DFT results

Q: What does r2SCAN give for trigonal GeInSnTe$_{3}$ (space group P3m1)?
A: The density is 6.46 g/cm³, the energy above competing phases is 92 meV/atom, the cohesive energy is 2.92 eV/atom and the states at Fermi level is 0.31 per eV per atom.

Q: What does r2SCAN give for NaCl-type zirconium monosulfide?
A: The density is 5.74 g/cm³, the energy above competing phases is 298 meV/atom, the cohesive energy is 5.88 eV/atom and the states at Fermi level is 0.66 per eV per atom.

Task: estimate the PBEsol result for Li5MgHf18N24 (space group P-3m1).
Answer: density 11.42 g/cm³, energy above competing phases 16 meV/atom and states at Fermi level 0.13 per eV per atom

Task: estimate the r2SCAN result for MgHf3CN3 (space group Pm-3m).
Answer: density 11.05 g/cm³, energy above competing phases -22 meV/atom, cohesive energy 7.04 eV/atom and states at Fermi level 0.11 per eV per atom

Task: estimate the r2SCAN result for tetragonal F$_{8}$N$_{3}$O$_{5}$Ti$_{8}$ (space group P4/mmm).
Answer: density 4.25 g/cm³, energy above competing phases 60 meV/atom, cohesive energy 6.11 eV/atom and states at Fermi level 0.26 per eV per atom

Task: estimate the r2SCAN result for Ca2NbO4 (space group Pbam).
Answer: density 4.38 g/cm³ and energy above competing phases 75 meV/atom

Task: estimate the r2SCAN+rVV10 result for trigonal CuMg$_{2}$Se$_{6}$ (space group P-3).
Answer: density 5.11 g/cm³, energy above competing phases 36 meV/atom, cohesive energy 3.35 eV/atom and states at Fermi level 0.34 per eV per atom

Task: estimate the r2SCAN+U result for monoclinic FeO$_{16}$SbTi$_{6}$ (space group C2/m).
Answer: density 4.70 g/cm³ and energy above competing phases 7 meV/atom

Q: What does optB86b-vdW give for rhombohedral Bi$_{2}$ILaTe$_{4}$ (space group R3m)?
A: The density is 6.67 g/cm³ and the energy above competing phases is 97 meV/atom.

Q: What does r2SCAN+U give for gamma-trititanium pentaoxide?
A: The density is 4.26 g/cm³ and the energy above competing phases is 14 meV/atom.
Experimentally, Ti3O5 (C2/c) has a density of 4.35 g/cm³ (γ, monoclinic, X-ray density).

Q: What does r2SCAN+rVV10 give for orthorhombic As$_{2}$Mg$_{2}$Pb (space group Pnma)?
A: The density is 5.26 g/cm³, the energy above competing phases is 71 meV/atom and the cohesive energy is 3.05 eV/atom.

Task: estimate the r2SCAN result for tetragonal Ga$_{2}$NaTe$_{4}$Tl (space group P4/mcc).
Answer: density 5.97 g/cm³, energy above competing phases 4 meV/atom and cohesive energy 2.83 eV/atom

Task: estimate the r2SCAN result for cubic Ag$_{4}$Mn$_{3}$O$_{8}$ (space group P4$_{1}$32).
Answer: density 6.56 g/cm³, energy above competing phases 57 meV/atom and cohesive energy 4.16 eV/atom

Task: estimate the r2SCAN result for orthorhombic Ga$_{2}$LaNi (space group Cmcm).
Answer: density 7.26 g/cm³, energy above competing phases 27 meV/atom, cohesive energy 4.21 eV/atom and states at Fermi level 0.50 per eV per atom

Task: estimate the r2SCAN result for Ti2NbC3 (space group P-3m1).
Answer: density 5.91 g/cm³, energy above competing phases 10 meV/atom, cohesive energy 7.33 eV/atom and states at Fermi level 0.25 per eV per atom

Q: What does r2SCAN+U give for hexagonal KO$_{9}$Si$_{2}$V$_{3}$ (space group P6$_{3}$/mmc)?
A: The density is 3.43 g/cm³ and the energy above competing phases is -17 meV/atom.

Q: What does r2SCAN+rVV10 give for cubic Li$_{3}$TaTe$_{4}$ (space group P-43m)?
A: The density is 4.27 g/cm³, the energy above competing phases is 91 meV/atom and the cohesive energy is 3.64 eV/atom.

Q: What does r2SCAN+rVV10 give for beta-selenious anhydride?
A: The density is 4.41 g/cm³, the energy above competing phases is -194 meV/atom and the cohesive energy is 3.55 eV/atom.
In experiments on SeO2 (selenolite, tetragonal, P42/mbc), the density is 4.161 g/cm³ (299 K, X-ray diffraction).

Q: What does r2SCAN give for monoclinic BrFSn (space group P2$_{1}$)?
A: The density is 4.31 g/cm³ and the cohesive energy is 3.44 eV/atom.

Q: What does r2SCAN give for trigonal Mo$_{4}$Nb$_{3}$W$_{2}$ (space group P-3m1)?
A: The density is 11.63 g/cm³, the energy above competing phases is 9 meV/atom, the cohesive energy is 6.52 eV/atom and the states at Fermi level is 0.45 per eV per atom.

Q: What does r2SCAN give for orthorhombic NbO$_{5}$Pa (space group Pbcm)?
A: The density is 6.66 g/cm³, the energy above competing phases is -15 meV/atom and the cohesive energy is 7.24 eV/atom.

Task: estimate the r2SCAN result for monoclinic SeTe$_{2}$ (space group C2).
Answer: density 5.55 g/cm³, energy above competing phases -8 meV/atom and cohesive energy 2.37 eV/atom

Task: estimate the r2SCAN result for trigonal B$_{5}$InMg$_{3}$ (space group P-3m1).
Answer: density 3.77 g/cm³, energy above competing phases 25 meV/atom, cohesive energy 4.42 eV/atom and states at Fermi level 0.23 per eV per atom

Task: estimate the r2SCAN result for tetragonal C$_{2}$F$_{5}$Fe$_{4}$Li$_{5}$V$_{2}$ (space group P4/nmm).
Answer: density 4.80 g/cm³, energy above competing phases 37 meV/atom, cohesive energy 4.94 eV/atom and states at Fermi level 0.27 per eV per atom